First-principles data

alpha-Rb2Te (Pnma), (010) surface, 5.5 Å film by HISS → calculated smallest direct gap 2.249 eV
Co2Cu4Al (Cm) by EAM (force field) → volume 12.2 Å³/atom
Nb6CP2 (C2/m), neutral Nb vacancy (15-fold site), 27-atom cell by optB88-vdW → density of states within about 0.4 eV of the Fermi level 0.463 states/eV per atom
In3Te (P4/mmm), (110) surface, 8.3 Å film by r²SCAN+SOC → surface energy 0.27 J/m2